First-principles data

Y2Fe2RhIr2B4 in Fmmm, #69 by r2SCAN meta-GGA => shortest Fe–B distance 1.98 Å, shortest Ir–B distance 2.20 Å, shortest Rh–B distance 2.20 Å, shortest Y–B distance 2.83 Å